With PBEsol, we obtain for atomic hydrogen adsorbed on the (110) surface of RuAl (ruthenium monoaluminide) in Pm-3m, cubic (unreconstructed, with the step along [1-11], on the vicinal (5 4 -1) surface with terraces 10.9 Å wide, one H per 10.3 Å of step, with H in the terrace's middle, bonded to 2 Ru of the terrace) (remark: converged only to about 0.04 eV) a work function shift with respect to the clean surface, the lower of 2 distinct values of -0.02 eV and a ΔΦ vs. clean surface, maximum of 2 distinct values of -0.01 eV.

With PBEsol, we obtain for gallium as a solute on the (100) face of Cu (copper) in Fm-3m, cubic (unreconstructed, with the step along [011], on the vicinal (9 -1 1) surface with terraces 11.4 Å wide, one Ga per 7.6 Å of step, with Ga attached to the step as an adatom) (remark: converged only to about 0.04 eV) a ΔΦ relative to the clean surface of -0.06 eV.